DFT results

formula  space group  case  theory  remark  result  experiment
bismuth(III) selenide  No. 159  +2% (10-10) biaxial strain  DFT-HSE06  doubtful  hole mass (harmonic mean over directions) 0.607 m_e  unstrained Bi2Se3 (R-3m): hole mass 0.12 m_e
Al₆Se₅S  No. 156  at p = 0.5 GPa  r²SCAN+D3(BJ)  -  hole mass (harmonic mean over directions) 0.492 m_e  -
GaAlSe3  Cmc21  +2% uniaxial strain along [001]  rev-vdW-DF2  -  hole mass (harmonic mean over directions) 0.669 m_e; energy relative to the unstrained cell 3.070 meV/atom; uniaxial stress, positive in tension 2.125 GPa  -
Sr₄SSe₃  No. 65  -  DFT-r2SCAN  -  hole mass (harmonic mean over directions) 0.489 m_e; shear modulus (Hill average) 31.12 GPa; Young's modulus (Hill average) 76.34 GPa; Poisson's ratio (Hill average) 0.227; longitudinal speed of sound in a polycrystal 4.540 km/s  -
MgC2  P42/mnm  -1.5% biaxial strain in the (100) plane  HLE17  -  hole mass (harmonic mean over directions) 2.640 m_e  -
ScIn₃O₆  No. 148  [11-20], [0001] shear strain component = +3.6%  DFT-PBEsol  doubtful  hole mass (harmonic mean over directions) 2.148 m_e  -
PbTlBr₃  No. 221  -  DFT-PBEsol  -  hole mass (harmonic mean over directions) 0.114 m_e; energy relative to the Pnma structure 137.2 meV/atom  -
BaCaGeS4  P21/m  -2% uniaxial strain along [100]  DFT-r2SCAN  -  hole mass (harmonic mean over directions) 0.794 m_e; energy relative to the unstrained cell 1.817 meV/atom; uniaxial stress, positive in tension -1.054 GPa  -
CdCa₂O₂I₂  No. 12  -  PBEsol+D3(BJ)  -  hole mass (harmonic mean over directions) 0.554 m_e  -
rhombohedral AlBiO₃  -  +1% (10-10) biaxial strain  DFT-PBEsol  doubtful  hole mass (harmonic mean over directions) 1.735 m_e  -
RhLiSe₂  No. 166  -  DFT-r2SCAN  -  hole mass (harmonic mean over directions) 1.964 m_e  -
triclinic magnesium pyrovanadate  -  -3% (001) biaxial strain  DFT-r2SCAN  doubtful  hole mass (harmonic mean over directions) 3.071 m_e  -